Computed values

hybrid DFT (HSE06) gives N_O + H near the interface of amorphous SiO<sub>2</sub> on amorphous InGaZnO<sub>4</sub> (d<sub>int</sub> = 1.1 Å (in a-InGaZnO<sub>4</sub>, from interface #2)) (remark: one site in one model; includes a wider rearrangement of the stack; an unsure charge correction; the passivant doesn't stay bonded at the defect; not checked against measurements) an E<sub>reaction</sub> (passivation, H<sub>2</sub> reservoir) at E<sub>F</sub> = E<sub>midgap</sub> of amorphous InGaZnO<sub>4</sub>, negative for exothermic of -0.94 eV.